CuAu-ordered Al0.5Ga0.5As in P-4m2; HSE06; computed band gap 1.75 eV